formula & case & method & remark & result \\
\hline
wurtzite-structure AlN containing 16.7 at.% zinc and 16.7 at.% titanium relative to total cations & (0001) growth plane, +3% biaxial strain, one quasi-random Al32Zn8Ti8N48 simulation cell, free of domain walls & r²SCAN & the same calculation in r2SCAN+rVV10 missed its lab check & d33,f (clamped film, out-of-plane) 11.68 pm/V \\
wurtzite-structure AlN containing 8.33 at.% calcium and 8.33 at.% zirconium relative to total cations & (0001) growth plane, +3% biaxial strain, one quasi-random Al40Ca4Zr4N48 simulation cell, free of domain walls & r²SCAN & the same calculation in r2SCAN+rVV10 missed its lab check & d33,f (clamped film, out-of-plane) 10.93 pm/V \\
polar orthorhombic Hf0.5Zr0.5O2 (space group 29) with a cation-site Ti fraction of 6.25% & (001) layer strained biaxially by 0%, random alloy modelled by a single Hf15Zr15Ti2O64 SQS, no domain walls, long axis as 1 and polarization direction as 3, fluorite taken as the nonpolar reference & r2SCAN+rVV10 & not checked against measurements & d33,f (clamped film, out-of-plane) -4.77 pm/V \\
wurtzite AlN doped with 33.3% Y on the cation sites & (0001) growth plane, +3% biaxial strain, one quasi-random Al32Y16N48 simulation cell, free of domain walls & r2SCAN+rVV10 & this method missed its lab check & d33,f (clamped film, out-of-plane) 12.64 pm/V \\
wurtzite AlN doped with 8.33% Y on the cation sites & (0001) growth plane, -2% biaxial strain, one quasi-random Al44Y4N48 simulation cell, free of domain walls & r2SCAN+rVV10 & this method missed its lab check & d33,f (clamped film, out-of-plane) 3.54 pm/V \\
wurtzite-structure GaN containing 8.33 at.% calcium and 8.33 at.% titanium relative to total cations & (0001) growth plane, -2% biaxial strain, one quasi-random Ga40Ca4Ti4N48 simulation cell, free of domain walls & r2SCAN+rVV10 & this method missed its lab check & d33,f (clamped film, out-of-plane) 2.46 pm/V \\
polar orthorhombic (Pca21) HfO2 with Sn on 6.25% of the cation sites & (111) film at -2% biaxial strain, one quasi-random Hf30Sn2O64 cell, single domain, axis 1 the long one and 3 along the polarization as counted from fluorite & PBEsol & not checked against measurements & d33,f (clamped film, out-of-plane) -2.57 pm/V \\
wurtzite-structure AlN containing 8.33 at.% magnesium and 8.33 at.% titanium relative to total cations & (0001) growth plane, -2% biaxial strain, one quasi-random Al40Mg4Ti4N48 simulation cell, free of domain walls & r2SCAN+rVV10 & this method missed its lab check & d33,f (clamped film, out-of-plane) 3.74 pm/V \\
wurtzite AlN with Mg on 16.7% of the cation sites and Ti on 16.7% of the cation sites & (0001) film at -2% biaxial strain, one quasi-random Al32Mg8Ti8N48 cell, single domain & PBEsol & the same calculation in r2SCAN+rVV10 missed its lab check & d33,f (clamped film, out-of-plane) 4.75 pm/V \\
wurtzite-structure AlN containing 16.7 at.% calcium and 16.7 at.% titanium relative to total cations & (0001) growth plane, +2% biaxial strain, one quasi-random Al32Ca8Ti8N48 simulation cell, free of domain walls & PBEsol & the same calculation in r2SCAN+rVV10 missed its lab check & d33,f (clamped film, out-of-plane) 11.55 pm/V \\
polar o-ZrO2 with 6.25% of the cations replaced by Y and 1.56% of the O sites left vacant as compensation & (111) layer strained biaxially by +1%, random alloy modelled by a single Zr30Y2O63 SQS, no domain walls, long axis as 1 and polarization direction as 3, fluorite taken as the nonpolar reference & r²SCAN & not checked against measurements & d33,f (clamped film, out-of-plane) -0.68 pm/V \\
polar orthorhombic (Pca21) ZrO2 with Gd on 12.5% of the cation sites and compensating vacancies on 3.12% of the O sites & (001) film at 0% biaxial strain, one quasi-random Zr28Gd4O62 cell, single domain, axis 1 the long one and 3 along the polarization as counted from fluorite & LDA & not checked against measurements; a more distorted form of the stress-free polar phase is lower & d33,f (clamped film, out-of-plane) -2.06 pm/V \\
wurtzite AlN doped with 33.3% Lu on the cation sites & (0001) growth plane, +2% biaxial strain, one quasi-random Al32Lu16N48 simulation cell, free of domain walls & LDA & the same calculation in r2SCAN+rVV10 missed its lab check & d33,f (clamped film, out-of-plane) 16.07 pm/V \\
polar orthorhombic (Pca21) Hf0.5Zr0.5O2 with Al on 12.5% of the cation sites, Ti on 6.25% of the cation sites and compensating vacancies on 3.12% of the O sites & stress-free, one quasi-random Hf13Zr13Al4Ti2O62 cell, single domain, axis 1 the long one and 3 along the polarization as counted from fluorite & LDA & not checked against measurements; a more distorted form of the stress-free polar phase is lower & effective piezoelectric coefficient d33,f of a clamped film along c -6.24 pm/V \\
wurtzite AlN doped with 4.17% B on the cation sites & (0001) growth plane, 0% biaxial strain, one quasi-random Al46B2N48 simulation cell, free of domain walls & r2SCAN+rVV10 & this method missed its lab check & d33,f (clamped film, out-of-plane) 3.74 pm/V \\
polar o-ZrO2 with 3.12% of the cations replaced by Sr and 1.56% of the O sites left vacant as compensation & (111) layer strained biaxially by +2%, random alloy modelled by a single Zr31SrO63 SQS, no domain walls, long axis as 1 and polarization direction as 3, fluorite taken as the nonpolar reference & PBEsol & not checked against measurements & d33,f (clamped film, out-of-plane) -0.52 pm/V \\